Computed values

At the transition-state theory on optB88-vdW//r2SCAN+rVV10 level, HfCl4 adsorbed on a full inhibitor layer of trimethoxy(phenyl)silane (bound by SiPh(OMe)3 → SiC9H13O3* + ½ H2; 1.3 per nm²), less one molecule per cell, on clean W(110) (1.48 nm² cell, gas at 10 Pa) (remark: not checked against measurements; with estimated vibrations) shows a log₁₀ of the equilibrium fractional surface coverage of the undissociated molecule at 250 °C, reactions excluded of 0.0.
According to transition-state theory on HSE06-D3(BJ)//r2SCAN+rVV10, (dimethylamino)dimethyl(3,3,3-trifluoropropyl)silane adsorbed on amorphous SiO2 surface with an OH density of 4.1 nm⁻² (1.45 nm² cell, gas at 10 Pa) (remark: not checked against measurements; one patch of a glass that a learned potential made; the slab has a lower form) has a log₁₀ of the equilibrium fractional surface coverage of the undissociated molecule at 250 °C, reactions excluded of -4.2.
According to transition-state theory on rev-vdW-DF2//r2SCAN+rVV10, acetic acid adsorbed on clean Ru(0001) (1.01 nm² cell, gas at 10 Pa) (remark: this method missed its lab check on desorption) has a log₁₀ of the equilibrium fractional surface coverage of the undissociated molecule at 250 °C, reactions excluded of -3.9.
At the transition-state theory on r2SCAN+rVV10 level, H2O adsorbed on a full inhibitor layer of bis(dimethylamino)dimethylsilane (bound by SiMe2(NMe2)2 + H* → SiC4H12N* + C2H7N; 2.0 per nm²) on beta-Si3N4 (0001) with 6.0 OH and 6.0 NH groups per nm² (1.50 nm² cell, gas at 10 Pa) (remark: this method missed its lab check on layers' densities and losses; the slab has a lower form) shows a log₁₀ of the equilibrium fractional surface coverage of the undissociated molecule at 250 °C, reactions excluded of -8.9.
According to transition-state theory on optB88-vdW//r2SCAN+rVV10, bis(tert-butylimido)bis(dimethylamido)molybdenum adsorbed on a full inhibitor layer of butylphosphonic acid (bound by BuPO3H2 → PC4H10O3* + ½ H2; 5.6 per nm²), less one molecule per cell, on clean TiN(100) surface (1.78 nm² cell, gas at 10 Pa) (remark: not checked against measurements; with estimated vibrations) has a log₁₀ of the equilibrium fractional surface coverage of the undissociated molecule at 250 °C, reactions excluded of -6.4.